{"formula": "monoclinic HfO2", "sg": "P21/c", "case": "Ca on Hf's site next to Nb on Hf's site, charge -2, spin 1/2, about C1 symmetry, nucleus: Nb with 7 O at 1.95 to 2.27 Å, part of the defect and with the most spin", "xc": "HSE06 hybrid DFT", "remark": "transition-metal guests' couplings missed their lab check; the orbital term is left out, and may be large", "anisotropic hyperfine constant b of ⁹³Nb (A∥ = a + 2b) [MHz]": -102}
{"formula": "baddeleyite (ZrO2)", "case": "complex of niobium incorporated on the zirconium sublattice and an oxygen-site vacancy, charge 0, spin 1/2, on the O site with 4 Zr at a mean 2.21 Å, about C1 symmetry, nucleus: Nb with 6 O at 2.04 to 2.26 Å, part of the defect and with the most spin", "xc": "r²SCAN on HSE06 geometries", "remark": "transition-metal guests' couplings missed their lab check; the orbital term is left out, and may be large; in a test radical the isotropic part was over 25% off the all-electron value", "anisotropic hyperfine constant b of ⁹³Nb (A∥ = a + 2b) [MHz]": -74.9}